First-principles data

[DD-PBE0 on HSE06 geometries] baddeleyite-type hafnium oxide, pair made of a copper interstitial and hafnium-site tin, charge 0, spin 1/2, about C1 symmetry, nucleus: Cu with 3 O at 1.97 to 2.03 Å, 1 Sn at 2.45 Å and 2 Hf at 2.75 Å, part of the defect, 2.45 Å from the atom with the most spin (remark: this charge is never the stable one): local spin population from Voronoi analysis = 0.092 electrons